| compound | space group | method | magnetic moment [μ_B/atom] |
|---|---|---|---|
| Cs2WO3F4 | Cc | r²SCAN+rVV10 | 0.00 |
| Ca4Sb2Se3Cl2 | R-3m | optB86b-vdW | 0.00 |